First-principles data

r2SCAN meta-GGA predicts that Mg8CuAu2 (C2/m) has an ε″ (interband, 3 eV) of 7.3 and an ε″ (interband, 5 eV) of 1.8.
r2SCAN meta-GGA predicts that CaAg4Zn2 (I4/mmm) has an ε″ (interband, 0.5 eV) of 69, an ε″ (interband, 0.75 eV) of 46, an ε″ (interband, 1 eV) of 41, an ε″ (interband, 1.25 eV) of 37, an ε″ (interband, 1.5 eV) of 23 and an ε″ (interband, 2 eV) of 10.
r2SCAN meta-GGA predicts that ZrNbCu2Sn4 (P4mm) has an ε″ (interband, 3 eV) of 19 and an ε″ (interband, 5 eV) of 12.
r2SCAN meta-GGA predicts that Y2PdIn8 (P4/mmm) has an ε″ (interband, 0.5 eV) of 67, an ε″ (interband, 0.75 eV) of 53, an ε″ (interband, 1 eV) of 42, an ε″ (interband, 1.25 eV) of 37, an ε″ (interband, 1.5 eV) of 33 and an ε″ (interband, 2 eV) of 28.
r2SCAN meta-GGA gives ZrCoIrGa (F-43m) an ε″ (interband, 3 eV) of 18 and an ε″ (interband, 5 eV) of 14.
r2SCAN+rVV10 predicts that Ba4SbP (P4/mmm) has an ε″ (interband, 3 eV) of 9.1 and an ε″ (interband, 5 eV) of 6.8.
r2SCAN meta-GGA predicts that CaPt2Ga (R-3m) has an ε″ (interband, 0.5 eV) of 77, an ε″ (interband, 0.75 eV) of 41, an ε″ (interband, 1 eV) of 36, an ε″ (interband, 1.25 eV) of 26, an ε″ (interband, 1.5 eV) of 17 and an ε″ (interband, 2 eV) of 13.
r2SCAN+rVV10 gives LaCu2Sb2O4Se2 (I4/mmm) an ε″ (interband, 3 eV) of 3.5 and an ε″ (interband, 5 eV) of 4.9.
r2SCAN+rVV10 gives Hf2Sb3Te (Cm) an ε″ (interband, 3 eV) of 17 and an ε″ (interband, 5 eV) of 13.
r2SCAN meta-GGA predicts that Sr5PdAu2 (I4/mcm) has an ε″ (interband, 3 eV) of 4.5 and an ε″ (interband, 5 eV) of 3.0.
r2SCAN meta-GGA gives RhPt2Cu (P4/mmm) an ε″ (interband, 3 eV) of 12 and an ε″ (interband, 5 eV) of 4.5.
r2SCAN meta-GGA gives YBi2SbO8 (Cmmm) an ε″ (interband, 0.5 eV) of 6.5, an ε″ (interband, 0.75 eV) of 10, an ε″ (interband, 1 eV) of 2.0, an ε″ (interband, 1.25 eV) of 0.27, an ε″ (interband, 1.5 eV) of 0.02 and an ε″ (interband, 2 eV) of 0.26.